| crystal | symmetry | functional | energy of formation [eV per atom] |
|---|---|---|---|
| CsAgCl₂ | P3̄m1 | PBEsol | -1.14 |